Calculated properties

gas-phase silylation reaction Zr(N(CH3)2)4 + SiH4 → Zr(N(CH3)2)3(SiH3) + HN(CH3)2 by ωB97X-D3(BJ) → r_Zr–Si (new bond in product 1) 2.74 Å, Mayer bond order (MBO) of the newly formed Zr–Si bond in the first product 0.88, Hirshfeld charge q(Zr) in the first product 0.56 e, newly formed H–N bond distance in product 2 1.01 Å, second-product Mayer bond order for the newly created H–N bond 0.98
surface formed when 8.5 Br atoms per nm² are added to clean Si(100) with p(2×2) dimer buckling, recoil ejection of SiBr3 from the surface, one run with SiBr3 recoiling as a unit at an initial 2.623 eV along the outward normal, bound to the surface by 1 Si–Si bond, its Si starting 1.48 Å below the uppermost atom, 1.18 nm² supercell at 0 K by r2SCAN molecular dynamics (remark: may be off, as the trajectory didn't conserve energy well) → potential energy gain after 39.58 fs 0.36 eV, potential energy gain after 83.3 fs 1.05 eV, potential energy gain after 146.89 fs 1.78 eV, potential energy gain after 293.96 fs 1.98 eV, potential energy gain after 484.74 fs 2.13 eV